Simulation summary

tetragonal Sr2Sb (I4/mmm) by r²SCAN+rVV10 -> optical absorption per unit volume of a small spherical particle in water between 400 and 700 nm 7.5 μm²/μm³, optical absorption per unit volume of a small spherical particle in water between 700 and 1350 nm 3.3 μm²/μm³
orthorhombic Ca2Rh4IrB4 (Fmmm) by r2SCAN meta-GGA -> optical absorption per unit volume of a small spherical particle in water between 400 and 700 nm 17 μm²/μm³, optical absorption per unit volume of a small spherical particle in water between 700 and 1350 nm 4.6 μm²/μm³
cubic Dy4Ir7Ge6 (Im-3m) by r2SCAN meta-GGA -> optical absorption per unit volume of a small spherical particle in water between 400 and 700 nm 8.1 μm²/μm³, optical absorption per unit volume of a small spherical particle in water between 700 and 1350 nm 2.7 μm²/μm³
orthorhombic Cu2O (Imma) by r2SCAN meta-GGA -> optical absorption per unit volume of a small spherical particle in water between 400 and 700 nm 9.2 μm²/μm³, optical absorption per unit volume of a small spherical particle in water between 700 and 1350 nm 2.6 μm²/μm³
monoclinic Ag7S5 (C2/m) by r2SCAN meta-GGA -> optical absorption per unit volume of a small spherical particle in water between 400 and 700 nm 22 μm²/μm³, optical absorption per unit volume of a small spherical particle in water between 700 and 1350 nm 10 μm²/μm³
tetragonal CeTiGe (I4/mmm) by r2SCAN meta-GGA -> optical absorption per unit volume of a small spherical particle in water between 400 and 700 nm 15 μm²/μm³, optical absorption per unit volume of a small spherical particle in water between 700 and 1350 nm 4.9 μm²/μm³
B2 ZrOs by r2SCAN meta-GGA -> optical absorption per unit volume of a small spherical particle in water between 400 and 700 nm 7.0 μm²/μm³, optical absorption per unit volume of a small spherical particle in water between 700 and 1350 nm 4.0 μm²/μm³
cubic CuSe (F-43m) by r2SCAN meta-GGA -> optical absorption per unit volume of a small spherical particle in water between 400 and 700 nm 62 μm²/μm³, optical absorption per unit volume of a small spherical particle in water between 700 and 1350 nm 3.4 μm²/μm³
monoclinic Pt8Cu2Sb (C2/m) by r2SCAN meta-GGA -> optical absorption per unit volume of a small spherical particle in water between 400 and 700 nm 15 μm²/μm³, optical absorption per unit volume of a small spherical particle in water between 700 and 1350 nm 3.3 μm²/μm³
orthorhombic IrBe2 (Cmcm) by r2SCAN meta-GGA -> optical absorption per unit volume of a small spherical particle in water between 400 and 700 nm 14 μm²/μm³, optical absorption per unit volume of a small spherical particle in water between 700 and 1350 nm 6.5 μm²/μm³
cubic HfMn3Rh4 (Im-3m) by r2SCAN meta-GGA -> optical absorption per unit volume of a small spherical particle in water between 400 and 700 nm 14 μm²/μm³, optical absorption per unit volume of a small spherical particle in water between 700 and 1350 nm 4.4 μm²/μm³
Sc2Ni6C (P4/mmm) by r2SCAN meta-GGA -> optical absorption per unit volume of a small spherical particle in water between 400 and 700 nm 15 μm²/μm³, optical absorption per unit volume of a small spherical particle in water between 700 and 1350 nm 3.3 μm²/μm³
hexagonal SrCa5Mg3 (P63/mcm) by r2SCAN meta-GGA -> optical absorption per unit volume of a small spherical particle in water between 400 and 700 nm 58 μm²/μm³, optical absorption per unit volume of a small spherical particle in water between 700 and 1350 nm 4.5 μm²/μm³
orthorhombic Ca4PtCu3 (Pmm2) by r2SCAN meta-GGA -> optical absorption per unit volume of a small spherical particle in water between 400 and 700 nm 30 μm²/μm³, optical absorption per unit volume of a small spherical particle in water between 700 and 1350 nm 7.8 μm²/μm³
BaTeSe (Imm2) by r²SCAN+rVV10 -> optical absorption per unit volume of a small spherical particle in water between 400 and 700 nm 14 μm²/μm³, optical absorption per unit volume of a small spherical particle in water between 700 and 1350 nm 5.7 μm²/μm³
WC-type ZrS by r2SCAN meta-GGA -> optical absorption per unit volume of a small spherical particle in water between 400 and 700 nm 13 μm²/μm³, optical absorption per unit volume of a small spherical particle in water between 700 and 1350 nm 2.9 μm²/μm³